[r2SCAN+U] TiSn2O6 (space group P42/mnm): computed least direct gap = 2.44 eV
[HSE06] Ag2CdSiSeS3 (space group Pc): computed least direct gap = 2.37 eV, computed band gap with spin-orbit coupling = 2.35 eV, density = 4.72 g/cm³, energy above competing phases = 16 meV/atom